DFT results

- ScAl7N8 (Cm), Zn on Al's site, an ordered alloy, on the 2a site with 4 N neighbours at a mean 1.91 Å: DD-RSH-CAM (remark: a lower state may be missing; this method missed its lab check on levels) emission width at 300 K (electron capture at charge 0) 0.56 eV
- C-type scandium oxide, Ti-on-Sc substitution (Ti_Sc), on the 8a site with 6 O neighbours at a mean 2.12 Å: HSE06 (remark: this method missed its lab check on levels) emission width at 300 K (hole capture at charge 0) 0.73 eV
- α-gallium oxide, N-on-O substitution (N_O): HSE06 (remark: not checked against measurements) emission width at 300 K (electron capture at charge 0) 0.73 eV
- rutile titanium dioxide (P4_2/mnm), Sb-on-Ti substitution (Sb_Ti): DD-RSH-CAM (remark: this method missed its lab check on levels) emission width at 300 K (hole capture at charge 0) 0.69 eV
- ZnTe (F-43m), Ni on Zn's site: DD-RSH-CAM (remark: this method missed its lab check on levels) emission width at 300 K (hole capture at charge -1) 0.24 eV
- diamond (carbon), Cu substitutional (Cu_C): HSE06 (remark: this method missed its lab check on levels) emission width at 300 K (hole capture at charge -1) 0.32 eV
- alpha-Al2O3 (R-3c), C on Al's site: HSE06 (remark: this method missed its lab check on levels) emission width at 300 K (hole capture at charge 0) 1.10 eV
- ZnInGaO4 (R3m), Ag on Zn's site: DD-RSH-CAM (remark: this method missed its lab check on levels) emission width at 300 K (electron capture at charge +1) 0.58 eV